crystal & space group & observed & method & remark & formation energy [eV per atom] \\
\hline
Pb₂SnTiO₆ & P4/mmm, tetragonal & - & PBEsol & - & -1.92 \\
Sr2AlBiO6 & Fm-3m & - & LDA & doubtful: it includes the strain energy of another functional's geometry & -2.72 \\
Fe8Co7Pt & P4/mmm & - & PBE & - & -0.07 \\
AgGaOSe & Pm & - & PBE & - & -0.62 \\
W₂NbAl₉ & P1̄, triclinic & - & PBE & - & -0.23 \\
MoTi7N8 & P2/m & - & PET-OMAD-S (machine-learned potential) & - & -1.76 \\
InP (indium monophosphide) & - & formation enthalpy = -88.7 kJ/mol, or -0.46 eV/atom (298 K) & r2SCAN & doubtful: it includes the strain energy of another functional's geometry & -0.39 \\
Ge2BiSb3S8 & Cm & - & rev-vdW-DF2 & - & -0.35 \\